Calculated properties

formula & case & method & remark & result \\
\hline
clean ($\bar{1}$11) surface of monoclinic HfO$_2$ & ordered monolayer of the thiol C4H10S (R-SH → RS* + H*, R = butyl, H* on a surface anion), Γ = 2.29 molecules nm⁻², 1/cell & BEEF-vdW on rev-vdW-DF2 geometries & not checked against measurements & grafting energy per molecule from the vapour onto the ungrafted surface (favourable when negative) -1.24 eV \\
(0001)-oriented α-Al$_2$O$_3$ with a hydroxylated surface (15.3 bridging OH sites/nm²) & ordered monolayer of the silanetriol C18H40O3Si (O-H* + R-Si(OH)3 → O-Si(OH)2R* + H2O, R = octadecyl), Γ = 5.11 molecules nm⁻², 1/cell & r²SCAN+rVV10 on rev-vdW-DF2 geometries & not checked against measurements; the silanes aren't cross-linked & grafting energy per molecule from the vapour onto the ungrafted surface (favourable when negative) -1.35 eV \\
bare Ru(0001) & ordered monolayer of the carboxylic acid C5H10O2 (R-COOH → RCOO* + ½ H2, R = butyl), 4.54 molecules per nm², 2 per cell & rev-vdW-DF2 & not checked against measurements & grafting energy per molecule from the vapour onto the ungrafted surface (favourable when negative) -1.72 eV; ΔE$_{rxn}$ per unit area (vs uncoated surface + gas, negative if exothermic) -7.8 eV/nm²; work function of the surface without the monolayer 5.34 eV \\
pristine W(110) & ordered monolayer of the sulfonic acid C8H18O3S (R-SO3H → RSO3* + ½ H2, R = octyl), Γ = 3.54 molecules nm⁻², 1/cell & r²SCAN+rVV10 on rev-vdW-DF2 geometries & not checked against measurements & grafting energy per molecule from the vapour onto the ungrafted surface (favourable when negative) -3.15 eV; work function of the surface without the monolayer 5.02 eV \\
pristine Cu(111) & ordered monolayer of the sulfonic acid C6H6O3S (R-SO3H → RSO3* + ½ H2, R = phenyl), Γ = 3.64 molecules nm⁻², 1/cell & r²SCAN+rVV10 on rev-vdW-DF2 geometries & not checked against measurements & grafting energy per molecule from the vapour onto the ungrafted surface (favourable when negative) -1.43 eV; work function of the surface without the monolayer 4.95 eV \\
uncoated TiN(100) substrate & ordered monolayer of the phosphonic acid C12H27O3P (R-PO(OH)2 → RPO3H* + ½ H2, R = dodecyl), Γ = 3.2 molecules nm⁻², 2/cell & optB88-vdW on rev-vdW-DF2 geometries & not checked against measurements & grafting energy per molecule from the vapour onto the ungrafted surface (favourable when negative) -4.50 eV \\
(0001)-oriented alpha-quartz SiO$_2$ substrate with 9.7 geminal surface hydroxyls per nm² & ordered monolayer of the aminosilane C15H35NOSi (O-H* + R-SiMe2(NMe2) → O-SiMe2R* + HNMe2, R = 11-hydroxyundecyl), Γ = 3.25 molecules nm⁻², 2/cell & BEEF-vdW on rev-vdW-DF2 geometries & not checked against measurements & grafting energy per molecule from the vapour onto the ungrafted surface (favourable when negative) -0.69 eV \\
pristine Au(111) & ordered monolayer of the phosphonic acid C12H27O3P (R-PO(OH)2 → RPO3H* + ½ H2, R = dodecyl), Γ = 3.43 molecules nm⁻², 1/cell & r²SCAN+rVV10 on rev-vdW-DF2 geometries & not checked against measurements; without the herringbone reconstruction & grafting energy per molecule from the vapour onto the ungrafted surface (favourable when negative) -1.47 eV; work function of the surface without the monolayer 5.26 eV \\
uncoated Cu$_2$O(111) substrate & ordered monolayer of the phosphonic acid C18H39O3P (R-PO(OH)2 → RPO3H* + H*, R = octadecyl, H* on a surface anion), Γ = 3.23 molecules nm⁻², 1/cell & rev-vdW-DF2 & not checked against measurements; a non-stoichiometric surface may be more stable; includes a rearrangement of the surface & grafting energy per molecule from the vapour onto the ungrafted surface (favourable when negative) -3.54 eV; ΔE$_{rxn}$ per unit area (vs uncoated surface + gas, negative if exothermic) -11.4 eV/nm² \\
bare monoclinic ZrO2(-111) & ordered monolayer of the thiol C12H10S (R-SH → RS* + H*, R = biphenyl-4-yl, H* on a surface anion), 2.25 molecules per nm², 1 per cell & optB88-vdW on rev-vdW-DF2 geometries & not checked against measurements & grafting energy per molecule from the vapour onto the ungrafted surface (favourable when negative) -2.50 eV \\
pristine Ta(110) & ordered monolayer of the thiol C8H18S (R-SH → RS* + ½ H2, R = octyl), Γ = 4.35 molecules nm⁻², 1/cell & optB88-vdW on rev-vdW-DF2 geometries & not checked against measurements & grafting energy per molecule from the vapour onto the ungrafted surface (favourable when negative) -3.53 eV \\
pristine Co(0001) & ordered monolayer of the sulfonic acid C4H10O3S (R-SO3H → RSO3* + ½ H2, R = butyl), Γ = 3.81 molecules nm⁻², 1/cell & rev-vdW-DF2 & not checked against measurements & grafting energy per molecule from the vapour onto the ungrafted surface (favourable when negative) -1.50 eV; ΔE$_{rxn}$ per unit area (vs uncoated surface + gas, negative if exothermic) -5.7 eV/nm²; work function of the surface without the monolayer 5.22 eV \\
bare rutile TiO2(110) & ordered monolayer of the phosphonic acid C12H27O3P (R-PO(OH)2 → RPO3H* + H*, R = dodecyl, H* on a surface anion), 5.23 molecules per nm², 2 per cell & r²SCAN+rVV10 on rev-vdW-DF2 geometries & not checked against measurements; sensitive to the slab's thickness; not every molecule is bonded to the surface; protons moved, so the layer isn't quite the equation's product & grafting energy per molecule from the vapour onto the ungrafted surface (favourable when negative) -3.00 eV \\
bare Mo(110) & ordered monolayer of the phosphonic acid C18H39O3P (R-PO(OH)2 → RPO3* + H2, R = octadecyl), 3.58 molecules per nm², 1 per cell & rev-vdW-DF2 & not checked against measurements & grafting energy per molecule from the vapour onto the ungrafted surface (favourable when negative) -4.78 eV; ΔE$_{rxn}$ per unit area (vs uncoated surface + gas, negative if exothermic) -17.1 eV/nm²; work function of the surface without the monolayer 4.82 eV \\
bare wurtzite ZnO(10-10) & ordered monolayer of the phosphonic acid C12H27O3P (R-PO(OH)2 → RPO3H* + H*, R = dodecyl, H* on a surface anion), 2.39 molecules per nm², 2 per cell & rev-vdW-DF2 & not checked against measurements & grafting energy per molecule from the vapour onto the ungrafted surface (favourable when negative) -4.07 eV; ΔE$_{rxn}$ per unit area (vs uncoated surface + gas, negative if exothermic) -9.7 eV/nm² \\